First-principles data

PBEsol ΔSCF on HSE06 geometries run on SiO₂ film on (11-20)-oriented 4H-SiC, C atom (bonded to 1 H at 1.09 Å and 3 Si at 1.86 to 1.87 Å; bonded to the added H; 0.7 Å into the 4H-SiC from the interface) at a Si vacancy with added 2 H (charge 0; 2.1 Å into the 4H-SiC from the interface) in a stack (remark: atoms' shifts narrowly missed their lab check; one small model of the interface) finished: C 1s core-level shift relative to the mean binding energy inside defect-free 4H-SiC = 0.05 eV, initial-state contribution to the C 1s core-level shift relative to the mean line position inside defect-free 4H-SiC = -0.36 eV, core-hole screening component of the carbon 1s XPS shift from the mean peak position inside the 4H-SiC without the defect = 0.41 eV
r2SCAN+rVV10 run on a free-standing (112) film of 8 cation layers cut from tetragonal (P42/nmc) HfO2, indexed on a 3.6 × 3.6 × 5.2 Å cell, with 1 × (O added as a peroxide) on each face per 36 Å² cell (remark: not checked against measurements) finished: cation sublattice layer spacing L1–L2 (L1 at the surface, both faces averaged) = 1.543 Å, cation sublattice layer spacing L2–L3 (L1 at the surface, both faces averaged) = 1.915 Å, cation sublattice layer spacing L3–L4 (L1 at the surface, both faces averaged) = 1.838 Å, cation sublattice layer spacing L4–L5 (L1 at the surface, both faces averaged) = 1.744 Å
ωB97M-V//ωB97X-D3(BJ) run on gas-phase ion-pair formation e⁻ + InMe(NMe2) → InMe⁻ + NMe2⁺ (rearranged) + e⁻ (remark: not checked against measurements) finished: thermodynamic threshold energy at 0 K = 6.68 eV
HSE06 on r2SCAN geometries run on a-In–Ga–Zn–O with cation ratio In:Ga:Zn = 1:1:4, O atom (bonded to 1 Ga and 3 Zn; 3.27 Å from the defect) at an O vacancy holding one H (charge -1; as H on metal; the missing O was bonded to 1 Ga and 2 Zn; nearest metals Ga at 1.6 Å, Zn at 1.7 Å, Zn at 2.3 Å, Zn at 3.1 Å and Zn at 3.2 Å) (remark: such values missed their lab check; a learned potential made the glass; metals trap two of the electrons, and in HSE06 such forms are almost never as stable as charge +1) finished: electric quadrupole coupling constant C_Q of the O-17 nucleus = -3.32 MHz
r2SCAN+rVV10//rev-vdW-DF2 run on the reaction CH2OH* → CHOH* + H* on Hf/N-terminated HfN(100) (remark: not checked against measurements) finished: energy change of the surface reaction, each species adsorbed on its own = 0.98 eV
DFT-r2SCAN run on a-In–Ga–Zn–O with cation ratio In:Ga:Zn = 1:4:1, O atom (bonded to 4 Ga; 3.48 Å from the defect) at interstitial H (charge +1; as a hydroxyl; nearest metals Ga at 2.5 Å, Ga at 2.5 Å, Ga at 2.8 Å, Ga at 2.8 Å and In at 3.0 Å) (remark: such values missed their lab check; a learned potential made the glass; the sign means little, as η is near 1) finished: electric quadrupole coupling constant C_Q of the O-17 nucleus = -3.30 MHz, EFG asymmetry parameter η = 0.98
ωB97M-V//r2SCAN+rVV10 run on GaF₃(01-12) carrying one additional GaF₃ formula unit, reaction Ga* + 3 F* + 3 Si(CH3)3(OCH3)(g) → Ga(OCH3)3(g) + 3 SiF(CH3)3(g) at the added Ga atom (originally bonded to 6 F), surface unit cell of 2.01 nm² (remark: r2SCAN+rVV10 missed its lab check on which materials etch) finished: overall reaction energy per atom removed = 2.05 eV
DFT-PBEsol run on trigonal Ni₂Al₃ in P-3m1, trigonal, Fᵢ center, with one Ni atom displaced off-site (remark: not checked against measurements; a lower pair with a displaced host atom isn't counted) finished: ΔE_f relative to the most stable F site (Ni-rich limit set by E_f = 0 for a native defect) = 0.00 eV, ΔE_f relative to the most stable F site (Al-rich limit set by E_f = 0 for a native defect) = 0.65 eV, E_f − E_f,min for F sites at mid-range chemical potentials = 0.19 eV
G0W0@ωB97X-D3(BJ)//ωB97X-D3(BJ) run on gaseous SiCpF2, name: (cyclopentadienyl)difluorosilicon (remark: not checked against measurements) finished: IE of occupied level 13, numbered from the top with degenerate levels merged = 16.5 eV, IE of occupied level 14, numbered from the top with degenerate levels merged = 17.3 eV, IE of occupied level 15, numbered from the top with degenerate levels merged = 17.7 eV, IE of occupied level 16, numbered from the top with degenerate levels merged = 17.7 eV, IE of occupied level 17, numbered from the top with degenerate levels merged = 18.3 eV, IE of occupied level 18, numbered from the top with degenerate levels merged = 18.5 eV
DFT-r2SCAN run on N-terminated rock-salt TaN(111) / Al-terminated θ-CuAl2(110) junction, lower crystal first, 7:3 ratio of surface cells, max. strain 1.6%, 17° between close-packed directions of adjacent crystals (remark: this method missed its lab check; an idealized interface; a layer is distorted or partly rebuilt; counted to the lower form of the bare face) finished: work of adhesion of CuAl₂ on TaN = 1.06 J/m²
DFT-HSE06 run on V_O defect in the vicinity of the interface between Al₂O₃ and the In-terminated (001) surface of InP, 0.1 Å into the amorphous Al2O3 from interface 1, the upper cation-terminated (001) face of InP against Al2O3, at a site bonded to 1 Al + 2 In (remark: one site in one model; a charge may be bound only by the small cell; this method missed its lab check) finished: A_iso(115In) of the atom with the highest spin population, q = -1 = 5364.5 MHz
r2SCAN+rVV10 on r2SCAN geometries run on interstitial Ir in amorphous BN with sp²-hybridized bonding, q = +1 e, Fermi level in mid-gap, arithmetic mean over the global-minimum sites of the cells (remark: not checked against measurements; the glass is a bond-switching model; the guest binds to a flaw of the glass in some cells; the glass settled further in some cells) finished: insertion energy relative to bulk Ir = 3.01 eV, solution energy (atomic Ir reference) = -4.57 eV
ωB97M-V/SMD//B3LYP-D4 run on breaking of the Si-Ge bond in a cluster model of SiGe, Si(GeH₃)(OH)₂-GeH₃, on reaction with F⁻ in the aqueous phase, with 6 extra explicit water molecules and 1 M etchant, via an associative route (remark: this method missed its lab check) finished: electronic energy change from the isolated reactants to the product complex = -132.4 kJ mol⁻¹
B3LYP-D4/C-PCM run on second transition state in the aqueous oxidation of the Si-Si bond of SiH3-SiH3 (a cluster model of silicon) by HO2⁻, 1 further explicit water, etchant at 1 mol/L, multistep oxidation; at this point: Si-O forms, Si-Si breaks and O-O breaks finished: internuclear distance of the scissile Si–Si bond to the leaving group = 2.473 Å, abs(ν_imag) = 453 cm⁻¹, Si···O distance for the bond being formed = 2.532 Å, ∠(forming bond, bond to LG) = 41 deg
DFT-HSE06 run on 4H-silicon carbide in P6₃mc, hexagonal, Sc(Si)–P(Si), 4H polytype, charge +1, spin 1/2, on the quasi-cubic site of Si and the quasi-cubic site of Si, about C1 symmetry, nucleus: C with 4 Si at 1.87 to 1.90 Å, 2.81 Å from the atom with the most spin finished: isotropic ¹³C hyperfine coupling constant = 12.2 MHz, anisotropic ¹³C HFC A_aniso (A∥ = A_iso + 2A_aniso) = 7.16 MHz, net spin within the atom's Voronoi cell = 0.063 electrons, s-orbital spin population in the atom's PAW sphere = 0.003 electrons, PAW-sphere p spin population of the atom = 0.038 electrons
DFT-r2SCAN run on hexagonal vanadium aluminum carbide in P6₃/mmc, hexagonal, vacancy-mediated migration of Ge, substitutional on the Al site, paired with V_Al (remark: this method missed its lab check; diffusion in real samples may be far faster) finished: activation energy for diffusion including the vacancy formation energy relative to bulk aluminum = 3.60 eV
ωB97M-V/SMD//B3LYP-D4 run on aqueous cleavage of the Ge-Si bond of Ge(OH)2-Si on an edge of a ten-atom cage cut from silicon and capped with H, as on a (100) face, with Si elsewhere (a cluster model of SiGe) by HF2⁻, with 3 extra explicit water molecules and 1 M etchant, via an associative route (remark: this method missed its lab check; the change with temperature is unreliable; ωB97M-V's barriers for Ge and SiGe are far above those from measured etch rates) finished: ΔG‡ at 80 °C (maximum rise in G from the reactants or any prior minimum) = 134.0 kJ mol⁻¹, log10(k_Eyring/s⁻¹) per bond at 80 °C with 1 mol/L etchant = -7.0
RPBE//rev-vdW-DF2 run on CH₃OH* on Ru(10-15) bearing 2.4 pre-adsorbed N,N′-dimethylacetamidinate (Me-amd) ligands per nm², 1.69 nm² cell, Me-amd: N,N'-dimethylacetamidinate (remark: the same calculation in rev-vdW-DF2 missed its lab check on clean surfaces) finished: E_ads (negative if bound) = 0.27 eV
rev-vdW-DF2 on r2SCAN+rVV10 geometries run on one Sr atom on free-standing monolayer 1H-MoTe2 with one Mo vacancy (remark: not checked against measurements; a trap on the path costs more to leave; leaving the opening costs more) finished: E_b for penetration through the sheet, from the landing site = 1.25 eV
RPBE//rev-vdW-DF2 run on CH₂NH on the Al/Ru-terminated (110) surface of RuAl (remark: the same calculation in rev-vdW-DF2 missed its lab check on binding energies) finished: adsorption Gibbs free energy ΔG_ads(T, p) at T = 200 °C and p = 10 Pa, harmonic approximation = 0.26 eV, adsorption Gibbs free energy ΔG_ads(T, p) at T = 300 °C and p = 10 Pa, harmonic approximation = 0.53 eV, adsorption Gibbs free energy ΔG_ads(T, p) at T = 400 °C and p = 10 Pa, harmonic approximation = 0.80 eV
r2SCAN+rVV10 run on dangling bond on a silicon atom with two Si and one O nearest neighbors, in the vicinity of the HfO₂/Si(001) interface, 0.4 Å into the Si from interface 1, the upper (001) face of Si against HfO2, total charge 0, reaction: Si-F + H2O → Si-OH + HF (remark: one path at one site in one model; an end point may not be fully relaxed; not checked against measurements) finished: reaction energy = 0.64 eV
ωB97M-V/C-PCM//B3LYP-D4 run on splitting of the silicon model compound Si(SiH₃)₂(OH)-SiH₃ at the Si-Si bond by the OH⁻ anion in water, with 4 extra explicit water molecules and 1 M etchant, via an associative route (remark: this method missed its lab check) finished: ΔG‡ at 25 °C (maximum rise in G from the reactants or any prior minimum) = 44.7 kJ mol⁻¹, log10(k_Eyring/s⁻¹) per bond at 25 °C with 1 mol/L etchant = 5.0
r2SCAN+rVV10//rev-vdW-DF2 run on solid Cr(C8H11N)(CO)3 (C8H11N has SMILES CN(C)c1ccccc1), crystal of discrete molecules packed in P-1, 4 f.u. in the primitive cell (remark: the same calculation in rev-vdW-DF2 missed its lab check on differences between like compounds; melting and decomposition are ignored) finished: log10 VP (Pa, 25 °C) = -5.4, log10 VP (Pa, 100 °C) = -1.0, log10 VP (Pa, 150 °C) = 1.0, log10 VP (Pa, 200 °C) = 2.6, sublimation temperature at 1 Torr vapor pressure = 458 K
r2SCAN on r2SCAN+rVV10 geometries run on bare Cu2O(111), intact adsorbed Mo(CO)6, coverage 0.81 per nm² (remark: another termination may be more stable; the surface is metastable, as it has a lower form; partly dissociated, with a bond stretched by over 18%; includes a rearrangement of the slab; a bond of the surface opens) finished: ΔE_vac (adsorbate-covered minus adsorbate-free surface) = -0.04 eV
CCSD(T) with a fixed core hole on r2SCAN+rVV10 geometries run on gaseous borazine, N atom (bonded to H and 2 B; one of 3 alike), isolated molecular species finished: N 1s chemical shift referenced to the nitrogen atom bonded to 3 H in the free NH₃ molecule = -0.99 eV
DD-PBE0 on HSE06 geometries run on wurtzite AlN in P63mc, Zr on Al's site next to a vacancy of Al, charge +1, spin 3/2, about Cs symmetry, nucleus: Al with 4 N at 1.87 to 1.88 Å, 1.88 Å from the atom with the most spin, mean of 2 alike (remark: the ground state is unsure; the isotropic part lacks core polarization) finished: isotropic component of the aluminum-27 hyperfine interaction = -9.66 MHz, b(²⁷Al) = (A_∥ − A_iso)/2 = 0.36 MHz
DD-r2SCAN + one-dimensional multiphonon theory with HSE06 coupling run on β-Ga2O3 in C2/m, Na on Ga's site, on the Ga site with 6 O neighbours at a mean 2.00 Å, net spin 2 μB at charge +2 and 1 μB at charge +1 (remark: the host also self-traps holes; from an extrapolated curve; the repulsion is overstated; such values missed their lab check badly, and real capture can be far faster) finished: direct MPE hole capture cross section at 300 K (initial charge +1) = 5.4e-20 cm²
r2SCAN with half a core hole run on amorphous In-Ga oxide (In:Ga = 3:1), O atom (neighbours Ga at 1.91 Å (which has 5 O), In at 2.07 Å (5 O), In at 2.17 Å (5 O); 2.17 Å from the defect) at an O vacancy (charge 0; the missing O was bonded to 3 In and 1 Ga; nearest metals In at 1.8 Å, In at 2.0 Å, Ga at 2.1 Å, In at 2.7 Å and Ga at 3.7 Å), 1 eV broadening, energy scale calibrated to ZnO's measured peak (remark: such values missed their lab check; a learned potential made the glass; it may ionize in a larger cell) finished: O K-edge XANES onset energy at σ = 0.25 Mb = 530.89 eV, normalized first moment of the O K-edge XAS spectrum over 528–548 eV = 538.32 eV, O K-edge XANES peak energy (peak 1 of 2) = 533.3 eV, O K-edge XAS peak position (peak 2 of 2) = 540.8 eV
r2SCAN+rVV10 run on isolated Bi adatom at the B-type step (triangular microfacet) on Pt(111) (remark: this method missed its lab check on metal adatoms; the slab's magnetism may be an artefact) finished: ΔE_ads at the bottom of the step, from the free atom (negative for exothermic adsorption) = -5.015 eV
LAK on r2SCAN geometries run on a-In–Ga–Zn–O with cation ratio In:Ga:Zn = 2:3:1, In atom (with a share of the trapped electrons; neighbours O at 2.16, 2.21, 2.22, 2.30 and 2.38 Å; nearest metal Ga at 2.72 Å; 2.41 Å from the defect) at an O vacancy (charge 0; the missing O was bonded to 2 In and 1 Ga; nearest metals Ga at 1.5 Å, In at 2.4 Å, In at 2.5 Å, Zn at 2.9 Å and Ga at 2.9 Å) (remark: such values missed their lab check, which had only other elements; a learned potential made the glass) finished: QCC C_Q for In-115 = 246 MHz, EFG asymmetry parameter η = 0.35
ωB97M-V/SMD//B3LYP-D4 with 12 explicit outer waters run on water-solvated [Cd(H₃SiO₄)₂(H₂O)₄] complex, octahedral, singlet, ligand bound by 2 O, protonated at O ×6; ligand, in any protonation state: silicate finished: combined IAO charge of all outer-sphere H2O molecules = 0.10 e
one-shot HSE06 on r2SCAN+rVV10 orbitals and geometries run on vacuum-separated HfO₂ (111) slab containing 6 cation planes and constructed from the non-centrosymmetric orthorhombic structure (space group Pca2_1), c as the polar axis, (1×2) cell, adsorbates: 2 OH⁻ (positive face) and 2 H⁺ (negative face), defects per 90 Å² cell: 2 Al_Hf and 1 V_O, dopant site: outermost cation layer at the positive polar face (remark: not checked against measurements; includes a lasting rearrangement of the host; sensitive to the arrangement of H; the k-mesh can miss a band edge) finished: ionization energy at the positive polar face = 7.52 eV, ionisation potential at the negatively polarised face = 6.95 eV, EA (positive polar face) = 1.80 eV, EA (negative polar face) = 1.23 eV, calculated VBM–CBM gap (counting any surface states) = 5.7 eV